Computed values

the GeH3-SiH3 + OH⁻ + N(CH3)4⁺ reaction (aqueous, Ge-Si cleavage, SiGe cluster model) (3 extra explicit H2O, [preassociated etchant] = 1 M, direct route, no adduct) was studied in ωB97M-V/SMD//B3LYP-D4 (remark: this method missed its lab check; ωB97M-V's barriers for Ge and SiGe are far above those from measured etch rates), where its gas-phase electronic contribution to ΔG‡ at 25 °C equals 34.8 kJ mol⁻¹, its continuum solvation contribution to the Gibbs energy of activation at 25 °C equals 31.6 kJ mol⁻¹, its vibrational zero-point term in the activation Gibbs energy at T = 25 °C equals -5.6 kJ mol⁻¹, its thermal enthalpy correction to ΔG‡ (excluding ZPE) at 25 °C equals 1.1 kJ mol⁻¹ and its entropic contribution (−TΔS‡) to the Gibbs free energy of activation at 25 °C equals 46.4 kJ mol⁻¹. Within rev-vdW-DF2 with HSE06 band edges, a lithium dopant on a gallium site (Li_Ga) in luzonite Ga0.75Al0.25As [P-43m] (ordered alloy, elemental reference states for all atomic chemical potentials) (remark: not checked against measurements) is found to have a defect formation energy with EF halfway between the VBM and CBM of 0.52 eV and a stable charge state q at midgap EF of -2 e.